Simulation summary

We ran HSE06 on yttrium on the hafnium site (Y_Hf) in polar orthorhombic HfO2 in Pca21, #29 (net magnetization 1 μB (q = 0), 0 μB (q = -1)) (remark: the same atoms are lower as another defect; such barriers missed their lab check, and real ones can be far lower) and found that its classical electron capture barrier at charge 0 from the configuration coordinate diagram is 2.14 eV.